Computed values

Crystal, Space group, Case, Functional, Remark, Result
"Cu(111) surface carrying 13.7 adsorbed oxygen atoms per nm², with no termination before adsorption", -, 0.66 nm² cell, r²SCAN+rVV10, "a rebuilt layer, which a real surface needn't reach", mean Bader charge before the modification (surface Cu bonded to 1 O of the added atoms) 0.02 e; mean Bader charge after the modification (surface Cu bonded to 1 O of the added atoms) 0.22 e; mean length of the intact back bonds to Cu before the modification (surface Cu bonded to 1 O of the added atoms) 2.515 Å; mean length of the intact back bonds to Cu after the modification (surface Cu bonded to 1 O of the added atoms) 2.543 Å
"Si0.5Ge0.5(100)-(2×1), with one H on each dimer atom", -, "surface Ge atom (bonded to 2 H and 2 Ge; 0.1 Å above the adsorbate-free surface's top heavy atom) beside reacted H2O2 (split into 2 × OH (on Si)), coverage 0.82 per nm²", r²SCAN+rVV10, one random arrangement of the alloy; other products may be lower, bond length Ge-H 1.54 Å; bond length Ge-Ge 2.43 Å
HI on an initially clean (110) surface of NiAl, -, "coverage 1.08 per nm², intact", rev-vdW-DF2, "at best metastable, as a reacted form is lower in r2SCAN+rVV10", shortest bond from adsorbate H to surface Ni 1.83 Å
CNC(CH2)NC* fragmentation step giving CNCNC* + CH2* on an Ni(111) slab, -, -, rev-vdW-DF2, not checked against measurements, reaction energy (each species adsorbed separately) 1.47 eV
amorphous Si3N4 surface with 4.3 NH2 nm⁻² and 4.3 NH nm⁻², -, "reaction N-H* + Si(nPr)Cl3 → N-Si(nPr)Cl2* + HCl (Si(nPr)Cl3 = trichloro(propyl)silane), 1.16 nm² cell, gas at 10 Pa", transition-state theory on optB88-vdW//r²SCAN+rVV10, r2SCAN+rVV10 missed its lab check on sticking probabilities; its edge-sharing tetrahedra may be unusually reactive; one patch of a glass that a learned potential made; the slab has a lower form, Arrhenius activation energy of the reaction from the adsorbed state (250 °C) 0.56 eV; log10 of the rate constant of the reaction from the adsorbed state in s⁻¹ (250 °C) 5.1; log10 of the reverse rate constant in s⁻¹ (250 °C) 8.4; log10 of the reaction probability per collision (250 °C) -5.5
monoclinic HfO2, P21/c, "hafnium-site beryllium, charge -2, C1 symmetry, local vibrational mode: the 2nd highest of 2", DFT (r2SCAN), may lie within the host's longitudinal optical band, share of the mode's kinetic energy (on an O 1.55 Å from the defect's Be) 0.39; share of the mode's kinetic energy (on the defect's Be) 0.37; share of the mode's kinetic energy (on an O 1.53 Å from the defect's Be) 0.11
bare Ir(111) surface, -, "Pt atom (bonded to 6 C) of intact adsorbed Pt(MeCp)Me3, coverage 0.98 per nm²", RPBE ΔSCF on r²SCAN+rVV10 geometries, "its lab check passed, but had no case like this; its calibration, in a metal, may not carry over; a charge-transfer final state, so the main line may lie higher; less sure for a transition metal in a compound", "core-level Pt 4f7/2 binding energy (from the Fermi level, calibrated to one measured line) 73.06 eV"
low-density amorphous structure of InGaZnO4 at 4.75 grams per cubic centimetre, -, "Ga atom (bonded to 4 O; 3.27 Å from the defect) at an O vacancy (charge +2; the missing O was bonded to 1 In, 1 Ga and 1 Zn; nearest metals Zn at 1.7 Å, In at 2.3 Å, Ga at 2.3 Å, Ga at 3.3 Å and Zn at 3.5 Å)", HSE06 on r²SCAN geometries, such values missed their lab check; a learned potential made the glass, quadrupole coupling C_Q of ⁷¹Ga 22.2 MHz
clean tantalum (110) surface, -, "ordered monolayer of the thiol C12H26S (R-SH → RS* + ½ H2, R = dodecyl), 5.21 molecules per nm², 2 per cell", optB88-vdW on rev-vdW-DF2 geometries, this kind of calculation missed its lab check; such changes were mostly too negative; noisy by about 0.05 eV, change in work function on coating -2.34 eV
adsorbate-free Si(001)-2×1 with one C atom on the nearest crystallographically similar top site not bonded to the site, -, "reaction SiH3CH3(g) → SiH2CH3* + H* (dissociative adsorption) at the two atoms of one dimer (bare Si and bare Si), 2.36 nm² cell", HSE06-D3(BJ)//r²SCAN+rVV10, r2SCAN+rVV10 missed its lab check on barriers, activation barrier (from the adsorbed state) 0.25 eV; transition-state energy (relative to the separated reactants) -0.41 eV; reverse barrier 2.02 eV
amorphous In-Ga-Zn-O (In:Ga:Zn = 4:1:1), -, "O atom (neighbours In at 2.06 Å (which has 5 O), In at 2.10 Å (5 O), In at 2.13 Å (5 O); 2.61 Å from the defect) at an O vacancy (charge 0; the missing O was bonded to 2 In and 2 Ga; nearest metals Ga at 1.5 Å, Ga at 1.7 Å, In at 2.3 Å, In at 2.4 Å and Ga at 3.4 Å), 1 eV broadening, energy scale calibrated to ZnO's measured peak", LAK with a full core hole on r²SCAN geometries, such values missed their lab check; a learned potential made the glass; the structure isn't a minimum in HSE06, onset of the O K-edge absorption (where the cross-section reaches 0.25 Mb) 531.09 eV; centroid of the O K-edge absorption (over 528 to 548 eV) 538.17 eV; peak energy of the O K-edge absorption (1st of 3 peaks) 533.3 eV; peak energy of the O K-edge absorption (2nd of 3 peaks) 538.2 eV; peak energy of the O K-edge absorption (3rd of 3 peaks) 541.0 eV
gas-phase reaction Si(nPr)(NMe2)3 → SiH(NMe2)3 + propene, -, -, r²SCAN-D4//PBE0-D3(BJ), not checked against measurements, activation enthalpy at 298 K (one step) 320.1 kJ/mol
gas-phase reaction Ca(NEt2)2 → Ca(NHEt)(NEt2) + C2H4, -, -, PBE0-D3(BJ), not checked against measurements, reaction enthalpy at 298 K 99.7 kJ/mol; reaction entropy at 298 K and 1 bar 170 J/(mol K)
the gas-phase reaction GeMe3(OMe) → GeMe2(OMe) + Me, -, -, a collision-limit estimate on CCSD(T)//PBE0-D3(BJ), not checked against measurements, log10 of an upper bound on the high-pressure rate constant in s⁻¹ (200 °C) -18.5; log10 of an upper bound on the high-pressure rate constant in s⁻¹ (300 °C) -12.1; log10 of an upper bound on the high-pressure rate constant in s⁻¹ (400 °C) -7.5
F-for-O substitution in amorphous Ga-Zn oxide with 2 Ga to every 1 Zn, -, "at an O site originally bonded to Ga at 1.84 Å, Ga at 1.86 Å, Ga at 1.87 Å", DFT (r2SCAN), "a learned potential made the glass; not checked against measurements; one site in one model; the ion has left its site, so it's more like an interstitial near a neutral vacancy", transition level below conduction band (+1/-1) -0.33 eV
orthorhombic Sr3In4Pb, Cmcm, "r2SCAN structure, axes a < b < c", hybrid DFT (HSE06), -, ballistic conductance per area (across the (111) plane) 0.117 ×10¹⁵ S/m²
CO + H⁻ channel of DEA to gaseous HCO, -, -, r²SCAN-D4//ωB97X-D3(BJ), not checked against measurements, thermochemical threshold energy at 0 K 0.26 eV
"single Al atom on suspended pristine single-layer 1H-WSe2, 6% biaxial tension applied", -, -, RPBE on r²SCAN+rVV10 geometries, the same calculation in r2SCAN+rVV10 missed its lab check, "binding energy (at its deepest site, against the free atom, positive if bound) 1.63 eV; energy relative to the free atom (at the transition state for passing through) 0.11 eV"
hexagonal SrAg5, P6/mmm, "(10-10) top surface, current along [0001], single crystal with fully diffuse surfaces", r²SCAN + a Boltzmann size-effect model, not checked against measurements; its bulk resistivity comes from a calculation that missed its lab check, square-wire resistivity at 295 K (5 nm wide) 16.9 μΩ cm; square-wire resistivity at 295 K (10 nm wide) 10.6 μΩ cm; square-wire resistivity at 295 K (20 nm wide) 7.49 μΩ cm
gas-phase abstraction Rh(Me-amd)(CO)2 + OH → Rh(CH3NC(CH2)NCH3)(CO)2 + H2O, -, "Me-amd: N,N'-dimethylacetamidinate", transition-state theory with Eckart tunneling on PBE0-D3(BJ)//ωB97X-D3(BJ), "not checked against measurements; overstated, as the saddle lies below the reactants", "log10 of the rate constant in cm³ molecule⁻¹ s⁻¹ (100 °C, high-pressure limit) -11.6; log10 of the rate constant in cm³ molecule⁻¹ s⁻¹ (200 °C, high-pressure limit) -12.2; log10 of the rate constant in cm³ molecule⁻¹ s⁻¹ (300 °C, high-pressure limit) -12.6; log10 of the rate constant in cm³ molecule⁻¹ s⁻¹ (400 °C, high-pressure limit) -12.8"
trigonal YOF, -, "yttrium-site magnesium, in the growth that favours it most, with chemical potentials relative to the elements of -4.85 eV for Mg and -8.21 eV for Y", r²SCAN with HSE06 band edges, not checked against measurements, formation energy with Fermi level at valence band top (charge +2) 0.12 eV; formation energy with Fermi level at valence band top (charge +1) 0.87 eV; formation energy with Fermi level at valence band top (charge 0) 2.71 eV; formation energy with Fermi level at valence band top (charge -1) 3.94 eV; formation energy with Fermi level in mid gap 0.62 eV
bare Cu(111) versus amorphous SiO2 with 4.1 OH per nm², -, "initial uptake of trimethylaluminium after the inhibitor butanethiol (100 Pa; a full layer wherever it stays), precursor at 10 Pa", transition-state theory on r²SCAN+rVV10 (no better than guessing on published processes), "this method missed its lab check on sticking probabilities; first steps on ideal surfaces, not a film's selectivity; one patch of a glass that a learned potential made; the limits are for a further step that takes 1 s or no time; the slab has a lower form; this approach missed its lab check on selectivity; uptake on Cu(111) is rough", lower limit of log10 of the uptake rate on Cu(111) over that on SiO2 (150 °C) -39.2; lower limit of log10 of the uptake rate on Cu(111) over that on SiO2 (250 °C) -32.6; upper limit of log10 of the uptake rate on Cu(111) over that on SiO2 (150 °C) -33.3; upper limit of log10 of the uptake rate on Cu(111) over that on SiO2 (250 °C) -27.8
beta-Ga2O3, -, "Ga vacancy, octahedral Ga site, charge -3, no free-carrier scattering, averaged over directions", r²SCAN + T-matrix and Boltzmann transport, this method missed its lab check on dopants that give free carriers; the defect's scattering is probably a little low; a lower structure may have been missed; this charge state may not be the stable one, lattice thermal conductivity at 300 K (1e17 defects/cm³) 18.7 W/(m K); lattice thermal conductivity at 300 K (1e18 defects/cm³) 18.6 W/(m K); lattice thermal conductivity at 300 K (1e19 defects/cm³) 17.9 W/(m K); lattice thermal conductivity at 300 K (1e20 defects/cm³) 13.7 W/(m K); lattice thermal conductivity at 300 K (1e21 defects/cm³) 6.60 W/(m K)
gas-phase reaction GaCl2I → GaCl2 + I, -, -, a collision-limit estimate on CCSD(T)//PBE0-D3(BJ), not checked against measurements, log10 of an upper bound on the high-pressure rate constant in s⁻¹ (200 °C) -15.0; log10 of an upper bound on the high-pressure rate constant in s⁻¹ (300 °C) -9.5; log10 of an upper bound on the high-pressure rate constant in s⁻¹ (400 °C) -5.7